CdHg₄Zn₃Te₈ (space group Cmm2), neutral Hg interstitial, 32-atom cell, μi = μi(pure element) by TM (remark: doubtful: it includes the strain energy of another functional's geometry) => formation energy 0.99 eV
Zn2GeO4 (space group R-3) by DD-RSH-CAM => theoretical band gap 6.20 eV [observed: band gap = 4.6 eV (willemite)]
MgCo₂P₂ (space group I4/mmm), Co-site Pd, 1/10 substitution by PBEsol => density of states within about 0.4 eV of the Fermi level 0.572 states/eV per atom
SnGe₉Si₂ (space group Cm), neutral Ge-site vacancy (site 5 of 9), 36-atom cell, μi = μi(pure element) by HSE06 (remark: doubtful: it includes the strain energy of another functional's geometry) => formation energy 3.35 eV